DFT results

| Crystal | Case | Theory | Remark | Internuclear distance of the fluorine-hafnium bond [Å] | Distance from surface F to the bonded Hf atom of the adsorbate [Å] |
|---|---|---|---|---|---|
| amorphous HfO2 surface with F at an areal density of 6.7 atoms/nm² | surface F atom (bonded to Hf, and to Hf of the adsorbate; 2.1 Å below the adsorbate-free surface's top heavy atom; one of 2 alike) beside intact adsorbed HfCl4, coverage 0.84 per nm² | r2SCAN+rVV10 | one small patch, and a learned potential made the glass; the surface is metastable, as it has a lower form; a bond of the surface opens | 2.08 | 2.17 |